First-principles data

## YLaGeSe [R3m]
DFT-r2SCAN results
electronic density of states near the Fermi level (within about 0.2 eV): 0.180 states/eV per atom
mean Fermi velocity ⟨v_F⟩: 3.751 10⁵ m/s

## VPd3Cu2 intermetallic, film with its surfaces parallel to the (101) planes, ~13 Å thick ({301} of the parent tetragonal lattice), outermost Cu replaced by Ag
DFT-HSE06 results
electronic density of states near the Fermi level (within about 0.2 eV): 0.461 states/eV per atom

## Pd4CuSn [C2/m]
DFT (LDA) results
electronic density of states near the Fermi level (within about 0.2 eV): 0.422 states/eV per atom

## Ti5In2Sn intermetallic [I4/mmm], (100)-oriented surface, 4.1 Å slab
HISS results
electronic density of states near the Fermi level (within about 0.2 eV): 0.594 states/eV per atom

## ZrMoGe (zirconium molybdenum germanide) [Pnma], (001)-oriented surface, 16.6 Å slab
DFT-HSE06 results
electronic density of states near the Fermi level (within about 0.2 eV): 0.454 states/eV per atom

## Sc2Ni6Si [C2/m], (110) surface, 8.6 Å film
DFT-r2SCAN results
electronic density of states near the Fermi level (within about 0.2 eV): 0.675 states/eV per atom

## AgAl3 intermetallic [Pmmn]
DFT (LDA) results
electronic density of states near the Fermi level (within about 0.2 eV): 0.300 states/eV per atom

## ZrCu2Zn [Fm-3m], (110) surface, 10.8 Å film
DFT-HSE06 results
electronic density of states near the Fermi level (within about 0.2 eV): 0.309 states/eV per atom

## Ti3W2Zn intermetallic [P4/mmm]
HLE17 results
electronic density of states near the Fermi level (within about 0.2 eV): 1.279 states/eV per atom

## Au5Ag intermetallic [Cmmm]
DFT-r2SCAN results
electronic density of states near the Fermi level (within about 0.2 eV): 0.276 states/eV per atom

## MoCoNi2 intermetallic [Cmcm], (001)-oriented surface, 8.3 Å slab
DFT-r2SCAN results
electronic density of states near the Fermi level (within about 0.2 eV): 0.829 states/eV per atom

## Mg2PtAg3O6 (magnesium platinum silver oxide) [C2/m], (100)-oriented surface, 7.6 Å slab
DFT-PBEsol results
electronic density of states near the Fermi level (within about 0.2 eV): 0.456 states/eV per atom

## Sc4HfNi5 [P4/mmm], (110) surface, 8.8 Å film
DFT-r2SCAN results
electronic density of states near the Fermi level (within about 0.2 eV): 0.672 states/eV per atom

## Co3NiCu3 intermetallic [Imm2]
DFT-PBEsol results
electronic density of states near the Fermi level (within about 0.2 eV): 0.836 states/eV per atom
electron spin polarization in an energy window around E_F: -57.99 %
isotropic shear modulus μ (Hill approximation): 88.03 GPa
Hill-averaged Young's modulus: 230.8 GPa
largest single-site spin moment (m_max): 1.688 Bohr magnetons
Poisson's ratio from the Hill-averaged bulk and shear moduli: 0.311

## Mg4NbRh5 intermetallic [P4/mmm], (110)-oriented surface, 8.8 Å slab
DFT-r2SCAN results
electronic density of states near the Fermi level (within about 0.2 eV): 0.562 states/eV per atom

## Ge2Si2C [Imm2]
DFT (LDA) results
electronic density of states near the Fermi level (within about 0.2 eV): 0.104 states/eV per atom